HSE06 run on MgZnSn2As4 (space group #7) finished: average Sn-site bond length (4 nearest neighbors) = 2.616 Å
r2SCAN run on ordered Si0.5Sn0.5 (space group #8) finished: average Sn-site bond length (4 nearest neighbors) = 2.695 Å
r2SCAN run on SnSi4 (space group C2/m) finished: average Sn-site bond length (4 nearest neighbors) = 2.576 Å
r2SCAN run on SnO2 (space group #9) finished: average Sn-site bond length (4 nearest neighbors) = 1.940 Å
r2SCAN run on CaZnSn (space group #12) finished: average Sn-site bond length (4 nearest neighbors) = 2.853 Å
r2SCAN run on ordered Sn0.25Si0.75 (space group #10) finished: average Sn-site bond length (4 nearest neighbors) = 2.578 Å
r2SCAN run on SnSi5 (space group #10) finished: average Sn-site bond length (4 nearest neighbors) = 2.592 Å
r2SCAN+D3(BJ) run on SnS2 (space group #14) finished: average Sn-site bond length (4 nearest neighbors) = 2.415 Å